We ran TASK on an N dangling bond (backed by two Si) near the interface of SiO2 on Si3N4 (model 2) (distance from interface 2 into the amorphous Si₃N₄: 1.2 Å) (remark: one site in one model; shallow levels aren't counted) and found that its equilibrium charge state for EF = E_VBM of a-Si₃N₄ is 0.00 e and its q at EF = E_CBM of amorphous Si₃N₄ is -1 e.